ordered MoS1.25Se0.5Te0.25 (Pm), nanosheet, 1 layer / rVV10 (remark: doubtful) / hole effective mass (harmonic mean over directions) 0.696 m_0
SnC7 (tin carbide) (P-43m) / r2SCAN meta-GGA / hole effective mass (harmonic mean over directions) 0.346 m_0 / mixing energy relative to Sn and C in the Fd-3m structure 1352 meV atom⁻¹
Mg2Al3GaO8 (R-3m) / DFT (PBEsol) (remark: doubtful) / hole effective mass (harmonic mean over directions) 2.155 m_0
BaRa2Al3Si3H3 (R3) / SCAN / hole effective mass (harmonic mean over directions) 1.211 m_0 / median optical transition energy 3.101 eV
MnPdPtO6 (manganese palladium platinum oxide) (P312) / TASK / hole effective mass (harmonic mean over directions) 2.722 m_0 / maximum atom-resolved spin moment 3.227 μ_B
ordered BaAl0.5Ga1.5Se4 (Pm) / DFT-LDA / hole effective mass (harmonic mean over directions) 0.788 m_0
Na2Ge2BiSbTe6 (Cm) / r2SCAN meta-GGA / hole effective mass (harmonic mean over directions) 0.515 m_0
Rb2SrSn2Se4 (rubidium strontium tin selenide) (C2/m) / r²SCAN+D3(BJ)-ATM (remark: doubtful) / hole effective mass (harmonic mean over directions) 0.605 m_0